Simulation summary

We ran DFT (r2SCAN) on an O atom (bonded to 1 In and 2 Ga; 3.79 Å from the defect) at interstitial H (charge -1; as H on metal; nearest metals Zn at 1.7 Å, In at 2.2 Å, In at 2.2 Å, Ga at 2.9 Å and In at 3.3 Å) in low-density a-InGaZnO4 (ρ = 4.75 g/cm³) (remark: such values missed their lab check; a learned potential made the glass; usually not the lowest form at this charge; includes a lasting rearrangement of the glass) and found that its C_Q(¹⁷O) is 5.96 MHz and its asymmetry parameter η of the electric field gradient tensor is 0.30.